Computed values

* Na3GaI4 in I4/mmm, (100) surface, 16.0 Å film: HSE06 average distance from each atom to its closest neighbor 3.196 Å, slab thickness between the outermost nuclei 13.30 Å, shortest interatomic distance d$_{min}$ 3.151 Å